We ran r2SCAN+rVV10 on an α-In2Se3/α-In2Se3 bilayer (top layer fourfold side down, bottom layer fourfold side up, stacking AcBbA BcCaB) (-2% in-plane biaxial strain, sites labeled bottom to top, uppercase for anions and lowercase for cations) (remark: not checked against measurements; a layer's own planes slip at some shifts, so it may keep its form only by symmetry) and found that its interlayer spacing d (between the facing atomic planes) is 3.171 Å, its electrostatic potential step Δφ across the slab (vacuum above minus below) is -6.0 mV, its in-plane rigid-layer mode frequency is 11.1 cm⁻¹, its interlayer breathing frequency ωLB in the rigid-layer model is 20.7 cm⁻¹, its average electrostatic potential at the top-layer atoms relative to the bottom-layer atoms is -6.6 mV and its sheet density of electrons donated by the lower layer to the upper layer is 0.38 ×10¹² cm⁻².